Simulation summary

Formula; Space group; Method; Calculated least direct gap [eV]; Calculated band gap with spin-orbit coupling [eV]
Mn₂SnS₆; No. 12; HSE06 hybrid DFT; 1.22; 1.00